Calculated properties

compound, symmetry, case, method, remark, result
tetragonal manganese telluride Mn₅Te₄, I4/m, spin-unpolarized, r²SCAN, -, density of states within about 0.2 eV of the Fermi level 1.493 states/eV per atom; energy relative to the ferromagnetic start 1289 meV per Mn atom
TaWMoS6, Cm, -2% biaxial strain in the (001) plane, r²SCAN+D3(BJ), -, lattice constant a 11.99 Å; lattice constant b 3.166 Å; lattice constant c 9.592 Å; density 6.839 g/cm³; mean distance to the nearest neighbour 2.405 Å; shortest distance from Ta to its first shell of neighbours 2.423 Å
rhombohedral strontium palladium chloride SrPdCl₆, R-3m, -, PET-MAD-S 1.6 (machine-learned potential), doubtful: it relaxed to a cell whose proportions differ from the given one's by over 8%; without LO-TO splitting, highest zone-center phonon frequency 332 cm⁻¹
cubic indium tin bismuth antimonide In₄Sn₄Bi₃Sb, P-43m, 1.5 GPa, PBEsol, -, volume 31 Å³ per atom